First-principles data

compound	case	functional	remark	result
amorphous In-Ga oxide (In:Ga = 3:1)	O atom (bonded to 3 In and 1 Ga; 3.88 Å from the defect) at interstitial H (charge -1; as a hydroxyl; nearest metals Ga at 2.4 Å, In at 2.4 Å, In at 2.5 Å, In at 2.7 Å and In at 3.5 Å)	HSE06 on r²SCAN geometries	such values missed their lab check; a learned potential made the glass; metals trap two of the electrons, and in HSE06 such forms are almost never as stable as charge +1; includes a lasting rearrangement of the glass	C_Q(¹⁷O) -2.81 MHz
amorphous In-Ga-Zn oxide (In:Ga:Zn = 5:1:6)	O atom (bonded to 4 Zn; 3.55 Å from the defect) at interstitial H (charge -1; as a hydroxyl; nearest metals Zn at 2.4 Å, Zn at 2.4 Å, Zn at 2.4 Å, Ga at 2.6 Å and In at 2.7 Å)	HSE06 on r²SCAN geometries	such values missed their lab check; a learned potential made the glass; it may ionize in a larger cell; metals trap two of the electrons, and in HSE06 such forms are almost never as stable as charge +1; includes a lasting rearrangement of the glass	C_Q(¹⁷O) 0.53 MHz
a-InGaZnO (In:Ga:Zn = 10:1:1)	O atom (bonded to 3 In; 3.53 Å from the defect) at an O vacancy with one H 2.7 Å away (charge -1; as H on metal; the missing O was bonded to 3 In; the metals nearest to the vacant site are Ga at 1.6 Å, In at 2.1 Å, In at 2.1 Å, In at 2.2 Å and In at 3.9 Å)	HSE06 on r²SCAN geometries	such values missed their lab check; a learned potential made the glass; it may ionize in a larger cell; metals trap two of the electrons, and in HSE06 such forms are almost never as stable as charge +1	C_Q(¹⁷O) -4.72 MHz
a-Ga-Zn-O (cation ratio Ga:Zn = 1:2)	O atom (bonded to 1 Ga and 3 Zn; 3.13 Å from the defect) at an O vacancy holding two H (charge +2; as one H on metal and a hydroxyl; the missing O was bonded to 1 Ga and 3 Zn; nearest metals Ga at 1.7 Å, Zn at 2.1 Å, Zn at 2.3 Å, Zn at 2.9 Å and Ga at 3.4 Å)	LAK on r²SCAN geometries	such values missed their lab check; a learned potential made the glass	C_Q(¹⁷O) -1.85 MHz
a-In-Zn-O (cation ratio In:Zn = 5:1)	O atom (bonded to 3 In and 1 Zn at 2.10 to 2.28 Å), undefected host, quenched structure no. 7	HSE06 on r²SCAN geometries	such values missed their lab check; a learned potential made the glass	C_Q(¹⁷O) 1.43 MHz
amorphous In-Ga oxide (In:Ga = 1:2)	O atom (bonded to 3 In and 1 Ga; 3.40 Å from the defect) at interstitial H (charge +1; as a hydroxyl; nearest metals Ga at 2.3 Å, In at 2.6 Å, In at 2.6 Å, Ga at 2.7 Å and Ga at 2.7 Å)	HSE06 on r²SCAN geometries	such values missed their lab check; a learned potential made the glass	C_Q(¹⁷O) 1.84 MHz
a-Ga2O3	O atom (bonded to 3 Ga; 3.69 Å from the defect) at an O vacancy holding one H (charge -1; as H on metal; the missing O was bonded to 3 Ga; nearest metals Ga at 1.9 Å, Ga at 1.9 Å, Ga at 2.0 Å, Ga at 2.6 Å and Ga at 3.2 Å)	LAK on r²SCAN geometries	such values missed their lab check; a learned potential made the glass; metals trap two of the electrons	C_Q(¹⁷O) 4.60 MHz
a-In-Ga-O (cation ratio In:Ga = 2:1)	O atom (bonded to 3 In and 1 Ga at 2.03 to 2.31 Å), undefected host, quenched structure no. 6	DFT-r2SCAN	such values missed their lab check; a learned potential made the glass	C_Q(¹⁷O) 2.19 MHz; asymmetry η_Q of the quadrupole coupling tensor 0.55
a-Ga-Zn-O (cation ratio Ga:Zn = 5:1)	O atom (bonded to 3 Ga at 1.85 to 1.98 Å), undefected host, quenched structure no. 4	HSE06 on r²SCAN geometries	such values missed their lab check; a learned potential made the glass	C_Q(¹⁷O) 6.35 MHz
a-In-Zn-O (cation ratio In:Zn = 1:3)	O atom (bonded to 1 In and 3 Zn; 3.57 Å from the defect) at interstitial H (charge +1; as a hydroxyl; nearest metals Zn at 2.4 Å, Zn at 2.4 Å, Zn at 2.5 Å, Zn at 2.5 Å and In at 3.0 Å)	HSE06 on r²SCAN geometries	such values missed their lab check; a learned potential made the glass; includes a lasting rearrangement of the glass	C_Q(¹⁷O) -3.66 MHz
a-InGaZnO (In:Ga:Zn = 1:4:1)	O atom (bonded to 3 Ga; 2.74 Å from the defect) at an O vacancy (charge +2; the missing O was bonded to 2 Ga and 2 Zn; nearest metals Ga at 2.0 Å, Zn at 2.4 Å, Ga at 2.8 Å, Zn at 2.9 Å and Zn at 3.3 Å)	DFT-r2SCAN	such values missed their lab check; a learned potential made the glass	C_Q(¹⁷O) 6.23 MHz; asymmetry η_Q of the quadrupole coupling tensor 0.44
a-Ga-Zn-O (cation ratio Ga:Zn = 1:5)	O atom (bonded to 4 Zn; 3.69 Å from the defect) at an O vacancy holding two H (charge +2; as one H on metal and a hydroxyl; the missing O was bonded to 1 Ga and 3 Zn; nearest metals Ga at 1.8 Å, Zn at 1.9 Å, Zn at 2.5 Å, Ga at 3.2 Å and Zn at 3.2 Å)	HSE06 on r²SCAN geometries	such values missed their lab check; a learned potential made the glass	C_Q(¹⁷O) 2.53 MHz
a-In-Zn-O (cation ratio In:Zn = 2:1)	O atom (bonded to 3 In and 1 Zn; to 2 In and 1 Zn without the defect; 3.07 Å from the defect) at an O vacancy (charge 0; the missing O was bonded to 3 In; nearest metals In at 1.9 Å, In at 2.0 Å, In at 2.5 Å, Zn at 3.0 Å and Zn at 3.1 Å)	LAK on r²SCAN geometries	such values missed their lab check; a learned potential made the glass	C_Q(¹⁷O) 2.93 MHz
amorphous Ga-Zn oxide (Ga:Zn = 2:1)	O atom (bonded to 1 Ga and 2 Zn; 3.48 Å from the defect) (the lower in coupling of 2 such) at interstitial H (charge -1; as a hydroxyl; nearest metals Zn at 2.3 Å, Ga at 2.4 Å, Ga at 2.5 Å, Ga at 2.7 Å and Ga at 2.8 Å)	HSE06 on r²SCAN geometries	such values missed their lab check; a learned potential made the glass; metals trap two of the electrons; includes a lasting rearrangement of the glass	C_Q(¹⁷O) 3.85 MHz
amorphous In-Ga oxide (In:Ga = 1:1)	O atom (bonded to 1 In and 2 Ga; 3.47 Å from the defect) at interstitial H (charge -1; as a hydroxyl; nearest metals Ga at 2.4 Å, In at 2.5 Å, In at 2.6 Å, Ga at 2.6 Å and Ga at 2.8 Å)	DFT-r2SCAN	such values missed their lab check; a learned potential made the glass; it may ionize in a larger cell; metals trap two of the electrons, and in HSE06 such forms are almost never as stable as charge +1; includes a lasting rearrangement of the glass	C_Q(¹⁷O) 4.87 MHz; asymmetry η_Q of the quadrupole coupling tensor 0.25
amorphous InGaZnO4 of low density (5.53 g/cm³)	O atom (bonded to 1 In, 1 Ga and 1 Zn; 3.18 Å from the defect) at an O vacancy holding two H (charge 0; as two H on metals; the missing O was bonded to 3 In and 1 Ga; nearest metals Ga at 1.9 Å, In at 2.3 Å, In at 2.4 Å, In at 2.8 Å and Zn at 3.3 Å)	LAK on r²SCAN geometries	such values missed their lab check; a learned potential made the glass; includes a lasting rearrangement of the glass	C_Q(¹⁷O) 3.74 MHz